1. gaseous Mo(cod)(CO)2⁺, cation of: dicarbonyl(1,5-cyclooctadiene)molybdenum: ωB97M-V//ωB97X-D3(BJ) spin multiplicity of the ground state 2
2. gaseous aniline: binary-encounter-Bethe (BEB) theory on Hartree-Fock orbitals with an ωB97M-V threshold maximum total electron ionization cross section σ$_{max}$ 15.1 Å²
3. gaseous Ta(NH2)5: PBE0-D3(BJ) shortest Ta-N distance, centre to ligand 1.975 angstrom, longest center-to-ligand Ta-N distance 2.024 angstrom, q$_{IAO}$ of the central Ta 1.66 e, q(Ta) of the central atom from Bader analysis 2.81 e
4. gas-phase DI channel e⁻ + TaO$_{2}$(OH) → 2e⁻ + TaO(OH)⁺ + O: r²SCAN-D4//ωB97X-D3(BJ) (remark: not checked against measurements) thermodynamic threshold (T = 0 K) 14.29 eV
5. elementary step CHOH* + * → CH* + OH* on W(110): optB88-vdW//rev-vdW-DF2 (remark: the same calculation in rev-vdW-DF2 missed its lab check) E$_{a}$ from the adsorbed reactant 0.00 eV
6. hydroxylated α-cristobalite SiO$_{2}$(101) (single silanols, 4.9 OH/nm²), N atom (in C6H19AlN3; bonded to 2 C and Al; accepting an H bond from O) of reacted Al(NMe2)3 (turned into C6H19AlN3 (with H from the slab, on O)), adsorbed at a surface density of 0.61 × 10¹⁴ per cm²: r²SCAN ΔSCF on r²SCAN+rVV10 geometries (remark: not checked against measurements; other products may be lower) shift in nitrogen 1s binding energy from that of N bonded to 2 C and Al in vapor-phase tris(dimethylamino)aluminum (TDMAA) 0.44 eV, initial-state part of the N 1s shift (relative to N bonded to 2 C and Al in gaseous Al(NMe2)3) 1.03 eV, final-state (screening) part of the N 1s shift (relative to N bonded to 2 C and Al in gaseous Al(NMe2)3) -0.59 eV
7. unsupported (100) nanosheet comprising 6 cationic layers of orthorhombic Pca21-HfO$_{2}$, polar c axis, optimized in-plane lattice constants, as-cut surface areas used, unpassivated: PBEsol on r²SCAN+rVV10 geometries (remark: not checked against measurements) energy of the parent bulk crystal relative to the bulk monoclinic (P21/c) phase 60.0 meV per cation
8. adsorbate-free (111) surface of CoSi$_{2}$ with Si/Co/Si as its top three atomic layers, Zr atom (in Cl3Zr; bonded to 3 Cl, and to 4 Si and 3 Co of the surface) of reacted ZrCl4 (split into Cl3Zr (on Co and Si) and Cl (on Co and Si)), adsorbed at a surface density of 0.91 × 10¹⁴ per cm²: RPBE ΔSCF on r²SCAN+rVV10 geometries (remark: its lab check passed, but had no case like this; its calibration, in a metal, may not carry over; other products may be lower; less sure for a transition metal in a compound) Zr 3d5/2 BE (vs. E$_{F}$, one-point calibration to experiment) 180.12 eV
9. hydrogen adatom on iodine-precovered rhodium (111) (6.0 × 10¹⁴ I atoms/cm²), supercell area of 1.01 nm²: RPBE//rev-vdW-DF2 (remark: the same calculation in rev-vdW-DF2 missed its lab check on clean surfaces) ΔE$_{f}$ (vs. H$_{2}$(g)) -0.14 eV, change in E$_{ads}$ with respect to the pristine surface (positive = less strongly bound) 0.24 eV
10. Al3Sc [Pm-3m], Mo on Al's site: r2SCAN (remark: not checked against measurements) relative formation energy of Mo (most stable site = 0) under extreme Al-rich conditions, at which a native defect forms at no energy cost 1.76 eV, relative formation energy of Mo (most stable site = 0) under extreme Sc-rich conditions, at which a native defect forms at no energy cost 0.00 eV, formation energy above that of the most favorable Mo site, for chemical potentials at the middle of their allowed range 0.03 eV
11. TaIrTe$_{4}$ [Pmn2$_{1}$], r2SCAN-relaxed structure, a < b < c: LAK + Boltzmann transport with a constant mean free path (remark: not checked against measurements; without dispersion, so weakly bound layers or chains may lie too far apart; its Fermi surface is small, so slight doping could change this greatly) transverse orbital magnetoresistance Δρ/ρ at Bλ = 100 T nm (averaged over three axes) 8.0 %, transverse orbital magnetoresistance Δρ/ρ at Bλ = 1000 T nm (averaged over three axes) 190 %, orbital Δρ/ρ (B ∥ I, three-axis average, Bℓ = 100 T nm) 4.4 %, orbital Δρ/ρ (B ∥ I, three-axis average, Bℓ = 1000 T nm) 25 %
12. decomposition of gaseous InH$_{3}$(NH$_{3}$)⁻ (loosely associated fragments) into neutral InH$_{2}$(NH$_{3}$) and the H⁻ anion: ωB97M-V//ωB97X-D3(BJ) (remark: not checked against measurements) energy of dissociation at 0 K 2.44 eV
13. gas-phase proton-transfer reaction HfF$_{4}$ + HCOOH → Hf(HCOO)F$_{3}$ + HF: ωB97X-D3(BJ) Δ$_{r}$S(298 K, 1 bar) -10.3 J/(mol K), zero-point energy correction to the reaction enthalpy -6.9 kJ/mol
14. clean Cu(111), ordered monolayer of the alkyne C14H26 (R-C≡CH → RCC* + ½ H2, R = dodecyl), grafting density 3.64 molecules/nm², 1 per simulation cell: optB88-vdW on rev-vdW-DF2 geometries (remark: not checked against measurements) reaction energy per molecule relative to the uncoated surface and gas-phase molecules (negative = favorable) -2.00 eV
15. α-GaN, complex formed by a gallium vacancy and a substitutional manganese impurity at the gallium site, spin magnetic moments of 2 and 3 μB in charge states -1 and -2, respectively: HISS (remark: the spin is unsure; may be a broken-symmetry spin state; such values missed their lab check) vertical emission energy for radiative electron capture at charge state -1 1.06 eV, vertical defect-to-conduction-band transition energy, initial charge -2 2.50 eV, vertical optical emission energy, defect to valence band, charge -2 before capture 1.56 eV, vertical optical ionization energy, hole to the valence band, initial charge state -1 3.00 eV
16. splitting of Al(C$_{2}$H$_{5}$)(CH$_{3}$O)* into Al(CH$_{3}$O)* and C$_{2}$H$_{5}$* on the Al$_{3}$Ta(110) surface with aluminum as the outermost layer: harmonic transition-state theory on optB88-vdW//rev-vdW-DF2 (remark: the same calculation in rev-vdW-DF2 missed its lab check on barriers) log10 of the rate constant of the forward reaction in s⁻¹ at 200 °C 1.6, log10 of the rate constant of the forward reaction in s⁻¹ at 300 °C 3.4, log10 of the rate constant of the forward reaction in s⁻¹ at 400 °C 4.7, 300 °C reverse rate constant per site at unit coverages, log10(k/s⁻¹) 10.8
17. free-standing (010) slab of monoclinic (P21/c) Hf$_{0.5}$Zr$_{0.5}$O$_{2}$ with 6 cation layers, hafnium and zirconium occupying alternate planes, 2 NH$_{3}$ added to each face of the 27 Å² cell: LDA on r²SCAN+rVV10 geometries (remark: not checked against measurements) surface energy per unit area (mean of both faces, relative to the crystal and free NH3 at 0 K) 0.33 J m-2, total energy referenced to the bulk monoclinic (P21/c) crystal and isolated NH$_{3}$ molecules at T = 0 K 91.2 meV per cation, [E(slab + n NH$_{3}$) − E(bare slab) − n E(NH$_{3}$)]/n -1.092 eV
18. InGaZnO$_{4}$ in the amorphous phase, O atom (neighbours Ga at 1.87 Å (which has 4 O), In at 2.16 Å (5 O), Zn at 2.26 Å (5 O), In at 2.34 Å (5 O); 2.39 Å from the defect) at an O vacancy (charge +2; the missing O was bonded to 3 In and 1 Zn; nearest metals Zn at 1.7 Å, In at 2.2 Å, In at 2.3 Å, Ga at 3.1 Å and Ga at 3.3 Å), 1 eV broadening, energies calibrated against the measured ZnO peak: LAK with a full core hole on r²SCAN geometries (remark: such values missed their lab check; a learned potential made the glass; includes a lasting rearrangement of the glass) O K-edge absorption threshold (taken at a cross-section of 0.25 Mb) 531.68 eV, absorption-weighted mean photon energy ⟨E⟩ at the O K edge from 528 to 548 eV 537.92 eV, photon energy of the 1st of 2 absorption maxima at the oxygen K edge 533.4 eV, E$_{peak}$ (O K-edge XAS, 2nd of 2 peaks) 536.9 eV
19. amorphous mixed oxide of indium, gallium and zinc in the atomic proportions 5:1:6, O atom (of a hydroxyl; neighbours In at 2.10 Å (which has 4 O), In at 2.26 Å (6 O); H at 0.979 Å; 0.98 Å from the defect) at interstitial H (charge +1; as a hydroxyl; nearest metals Zn at 2.5 Å, Zn at 2.6 Å, In at 2.6 Å, In at 2.6 Å and In at 2.8 Å): LAK with a full core hole on r²SCAN geometries (remark: such values missed their lab check; a learned potential made the glass) defect-induced shift of the same atom's O K-edge onset 1.99 eV, O K-edge XAS centroid shift vs. the same atom in the defect-free structure 0.76 eV
20. adsorbed Al(C$_{2}$H$_{5}$)$_{2}$Cl on Al/Ni-terminated NiAl(110): r²SCAN+rVV10//rev-vdW-DF2 (remark: the same calculation in rev-vdW-DF2 missed its lab check on binding energies) Gibbs free energy change on adsorption (harmonic) at 200 °C and 10 Pa -0.12 eV, Gibbs free energy change on adsorption (harmonic) at 300 °C and 10 Pa 0.15 eV, Gibbs free energy change on adsorption (harmonic) at 400 °C and 10 Pa 0.42 eV
21. C$_{2}$H$_{6}$ on Si(110) terminated by one H atom per surface Si atom, molecular adsorption, coverage 0.80 nm⁻²: rev-vdW-DF2//r²SCAN+rVV10 (remark: not checked against measurements) E$_{slab}$+ads − E$_{slab}$ − E$_{ads}$,free -0.17 eV
22. Si3Ge (P-4m2) with C on 4.17% of the Si sites (1.5×10²¹ cm⁻³), ordered alloy, periodic array of neutral dopants, site beside 4 Si, at the undoped r2SCAN lattice, site symmetry -42m: r2SCAN (remark: not checked against measurements; another form is close in energy, and other methods may prefer it) mean bond distance between the carbon atom and its first neighbours 2.031 angstrom, deviation of the carbon position from the ideal site 0.00 angstrom, mean bond distance between the atom to be replaced and its first neighbours in the perfect host crystal 2.362 angstrom, average linear lattice strain if the cell were allowed to relax -1.228 %, c-axis lattice strain upon cell relaxation -1.175 %, lattice strain ε$_{⊥c}$ for an unconstrained cell -1.254 %
23. rutile SnO$_{2}$(110) fluorinated to a coverage of 9.3 F atoms/nm², reaction SnCl3* + F* + HCl(g) → SnCl4* + HF(g) at a top Sn atom (originally bonded to 5 O and 1 F), 1.29 nm² supercell: r²SCAN+rVV10 (remark: not checked against measurements; a state may be metastable; sensitive to the slab's thickness; the last uptake includes an O atom's return to its site) reaction energy of the ligand's uptake 0.72 eV
24. pristine (100) surface of TiN, reaction Ru(dmbd)(CO)3 → Ru(CO)3* + dmbd* (Ru(dmbd)(CO)3 = tricarbonyl(2,3-dimethylbutadiene)ruthenium) at a full inhibitor layer of pyridine (bound by pyridine → C5H4N* + ½ H2; 4.5 per nm²), surface cell area 1.78 nm²: optB88-vdW//r²SCAN+rVV10 (remark: not checked against measurements; from a constrained structure, not a true saddle; its electronic state is in doubt) energy barrier with respect to the adsorbed state 6.03 eV
25. the gas-phase dissociative ionization e⁻ + ZnH(NEt2) → Zn(NEt2)⁺ + H + 2 e⁻: PBE0-D3(BJ)//ωB97X-D3(BJ) (remark: not checked against measurements) thermodynamic threshold (T = 0 K) 10.34 eV
26. dissociation of SiI$_{3}$OC(CH$_{3}$)(CHC(CH$_{3}$)(O))* into SiI$_{2}$OC(CH$_{3}$)(CHC(CH$_{3}$)(O))* and I* on Si-terminated PtSi(011) (lattice parameters b < a < c): r²SCAN+rVV10//rev-vdW-DF2 (remark: not checked against measurements; a lower, chelated state may have been missed) energy change of the surface reaction, each species adsorbed on its own -1.71 eV
27. the gas-phase dissociative electron attachment e⁻ + FeF(CO)4 → FeF(CO)3⁻ + CO: ωB97M-V//ωB97X-D3(BJ) (remark: not checked against measurements; the double hybrid and the other functionals disagree; spin-contaminated) thermodynamic threshold (T = 0 K) -1.51 eV
28. 4H-SiC, substitutional fluorine impurity at the carbon site, k-type C site, M = 0 μB (q = +3), M = 1 μB (q = +2), metastable structure at q = +3: r2SCAN (remark: one charge is never the lowest (negative U); other motions may carry the capture; such barriers missed their lab check, and real ones can be far lower) activation barrier for capture of an electron at charge +3, Marcus model 0.85 eV
29. corundum (Al$_{2}$O$_{3}$), complex formed by an interstitial hydrogen atom and a substitutional silicon impurity at the aluminum site, charge 0, C1 symmetry, local vibrational mode: the highest of 3, mainly a stretch of Si-H: PBEsol at r²SCAN's lattice (remark: the structure may be metastable in r2SCAN) wave number within the harmonic approximation 2542 1/cm
30. the reaction Ti(CH3CH(CH3)O)3(CH3C(CH3)O)* → Ti(CH3CH(CH3)O)3* + CH3C(CH3)O* on Al-terminated Al3Ti(110): harmonic transition-state theory on r²SCAN+rVV10//rev-vdW-DF2 (remark: the same calculation in rev-vdW-DF2 missed its lab check on barriers) log10 of the rate constant of the forward reaction in s⁻¹ at 200 °C 1.5, log10 of the rate constant of the forward reaction in s⁻¹ at 300 °C 3.6, log10 of the rate constant of the forward reaction in s⁻¹ at 400 °C 5.1, 300 °C reverse rate constant per site at unit coverages, log10(k/s⁻¹) 7.2
31. loss of F⁻ from ZnF(OH) on gas-phase electron attachment to leave neutral Zn(OH): PBE0-D3(BJ)//ωB97X-D3(BJ) (remark: not checked against measurements) thermodynamic threshold (T = 0 K) 1.87 eV
32. beta-Si$_{3}$N$_{4}$, complex formed by a nitrogen vacancy and a substitutional magnesium impurity at the silicon site, charge 0, spin 1/2, on the N site with 3 Si at a mean 1.73 Å, about Cs symmetry, nucleus: N with 3 Si at 1.69 to 1.77 Å, 4.64 Å from the atom with the most spin: r²SCAN on HSE06 geometries (remark: this charge is never the stable one; in a test radical the isotropic part was over 25% off the all-electron value) a$_{iso}$(¹⁴N) 16.3 MHz, ¹⁴N anisotropic hyperfine constant b (A∥ = a + 2b) 2.60 MHz